- orthorhombic Na₂PtBr₅ [Cmcm]: r2SCAN+rVV10 absorption of a small sphere in water (400 to 700 nm) 14 μm²/μm³, absorption of a small sphere in water (700 to 1350 nm) 15 μm²/μm³
- Ca3Au9Zn2 [Immm]: DFT-r2SCAN absorption of a small sphere in water (400 to 700 nm) 28 μm²/μm³, absorption of a small sphere in water (700 to 1350 nm) 4.3 μm²/μm³
- BaLa4Au5 [P4/mmm]: DFT-r2SCAN absorption of a small sphere in water (400 to 700 nm) 35 μm²/μm³, absorption of a small sphere in water (700 to 1350 nm) 7.8 μm²/μm³
- tetragonal TiNbRhAu [P4mm]: DFT-r2SCAN absorption of a small sphere in water (400 to 700 nm) 14 μm²/μm³, absorption of a small sphere in water (700 to 1350 nm) 4.2 μm²/μm³
- La2Zn2Sn3 [Cmcm]: DFT-r2SCAN absorption of a small sphere in water (400 to 700 nm) 13 μm²/μm³, absorption of a small sphere in water (700 to 1350 nm) 4.8 μm²/μm³
- orthorhombic V₅W₃ [Cmmm]: DFT-r2SCAN absorption of a small sphere in water (400 to 700 nm) 11 μm²/μm³, absorption of a small sphere in water (700 to 1350 nm) 4.9 μm²/μm³
- monoclinic Cs₃Bi₂ [C2/c]: r2SCAN+rVV10 absorption of a small sphere in water (400 to 700 nm) 6.7 μm²/μm³, absorption of a small sphere in water (700 to 1350 nm) 3.0 μm²/μm³
- orthorhombic YSc₅Rh₆ [Cmmm]: DFT-r2SCAN absorption of a small sphere in water (400 to 700 nm) 23 μm²/μm³, absorption of a small sphere in water (700 to 1350 nm) 5.9 μm²/μm³